DFT results

Q: What does SCAN give for Ga$_{4}$N$_{2}$PAs in Pm?
A: The D(E) averaged from about 0.2 eV below to about 0.2 eV above E$_{F}$ is 0.094 states/eV per atom.

Task: estimate the WC result for MgScRh in I4mm (remark: doubtful).
Answer: D(E) averaged from about 0.2 eV below to about 0.2 eV above E$_{F}$ 0.321 states/eV per atom and mean Fermi speed 2.547 10⁵ m/s

Task: estimate the LDA (VWN) result for Au$_{2}$AgIn in I$\bar{4}$m2.
Answer: D(E) averaged from about 0.2 eV below to about 0.2 eV above E$_{F}$ 0.293 states/eV per atom and mean Fermi speed 10.73 10⁵ m/s

Task: estimate the TASK result for CsCdBi in P4/nmm.
Answer: D(E) averaged from about 0.2 eV below to about 0.2 eV above E$_{F}$ 0.077 states/eV per atom

Q: What does MS2 give for Zr$_{3}$PdCu$_{2}$Al$_{3}$ in P$\bar{6}$2m?
A: The D(E) averaged from about 0.2 eV below to about 0.2 eV above E$_{F}$ is 0.485 states/eV per atom.

Q: What does DFT-LDA give for Sc$_{2}$RuCo in P4/mmm?
A: The D(E) averaged from about 0.2 eV below to about 0.2 eV above E$_{F}$ is 0.486 states/eV per atom and the mean Fermi speed is 4.964 10⁵ m/s.

Task: estimate the r2SCAN+rVV10 result for Hf$_{2}$ZrN in Cmmm (+2.4% uniaxial strain along [010], other dimensions held).
Answer: D(E) averaged from about 0.2 eV below to about 0.2 eV above E$_{F}$ 0.441 states/eV per atom, mean Fermi speed 4.070 10⁵ m/s, ΔE vs. the undeformed cell 8.284 meV atom⁻¹ and uniaxial stress (tension positive) 6.113 GPa

Task: estimate the hybrid DFT (HSE06) result for CaIrPtSi$_{2}$ in I$\bar{4}$m2.
Answer: D(E) averaged from about 0.2 eV below to about 0.2 eV above E$_{F}$ 0.231 states/eV per atom, Hill-averaged shear modulus G$_{H}$ 99.92 GPa, Young's modulus (Voigt–Reuss–Hill average) 246.5 GPa, elastic constant C$_{11}$ 278.4 GPa, elastic constant C$_{12}$ 116.9 GPa and elastic constant C$_{13}$ 86.87 GPa

Task: estimate the hybrid DFT (HSE06) result for Ir4Cu3 in R3 (at 20 GPa).
Answer: D(E) averaged from about 0.2 eV below to about 0.2 eV above E$_{F}$ 0.615 states/eV per atom

Task: estimate the HSE12s result for TaNi$_{2}$Cu in I$\bar{4}$m2.
Answer: D(E) averaged from about 0.2 eV below to about 0.2 eV above E$_{F}$ 0.833 states/eV per atom and mean Fermi speed 2.305 10⁵ m/s

Task: estimate the r2SCAN+SOC result for L12 AuCu$_{3}$ in Pm$\bar{3}$m.
Answer: D(E) averaged from about 0.2 eV below to about 0.2 eV above E$_{F}$ 0.258 states/eV per atom

Q: What does DFT (PBEsol) give for Rb2PdF5 in P4/mmm?
A: The D(E) averaged from about 0.2 eV below to about 0.2 eV above E$_{F}$ is 0.066 states/eV per atom, the Hill-averaged shear modulus G$_{H}$ is 11.21 GPa, the Young's modulus (Voigt–Reuss–Hill average) is 28.92 GPa, the elastic constant C$_{11}$ is 34.80 GPa, the elastic constant C$_{12}$ is 6.51 GPa and the elastic constant C$_{13}$ is 9.93 GPa.